DFT results

Crystal	Symmetry	System	Functional	Remark	D(E) averaged from about 0.4 eV below to about 0.4 eV above E_F [states/eV per atom]
hexagonal AlCu	P-6m2	V_Al^{×} center, supercell size: 36 atoms	vdW-DF-C09	doubtful	0.221